Ti5Ga4 [P63/mcm], Hf substituting for Ti (14-fold site), 10% Hf; r2SCAN; electronic DOS in a window of about ±0.4 eV centered on the Fermi energy 0.970 states/eV per atom
Mg6CuSn [Amm2], In substituting for Mg (site 1 of 4), 16.7% In; PBE; electronic DOS in a window of about ±0.4 eV centered on the Fermi energy 0.383 states/eV per atom
VTi3Si4 [Pmmm], Ta substituting for Ti (site 3 of 3), 1 in 12; PBE; electronic DOS in a window of about ±0.4 eV centered on the Fermi energy 0.626 states/eV per atom
Mo2TaC3 [P-6m2, #187], sulfur substitutional on carbon (site 4 of 4), S doping level: 16.7%; PBE+SOC; electronic DOS in a window of about ±0.4 eV centered on the Fermi energy 0.207 states/eV per atom
Nb3TaSe8 [P3m1, #156], neutral selenium vacancy defect (site 2 of 8), supercell of 36 atoms; optB88-vdW (remark: doubtful); electronic DOS in a window of about ±0.4 eV centered on the Fermi energy 0.673 states/eV per atom
NiCo2Si6 [P-3m1, #164], indium substitutional on silicon (next to 1 Co and 3 Ni), In doping level: 16.7%; PBE; electronic DOS in a window of about ±0.4 eV centered on the Fermi energy 0.325 states/eV per atom
ZrTiN2 [R-3m, #166]; PW91; electronic DOS in a window of about ±0.4 eV centered on the Fermi energy 0.409 states/eV per atom
Ti2ZrN3 [I4/mmm, #139], tungsten substitutional on titanium, substituted fraction x = 1/10; PBE; electronic DOS in a window of about ±0.4 eV centered on the Fermi energy 0.413 states/eV per atom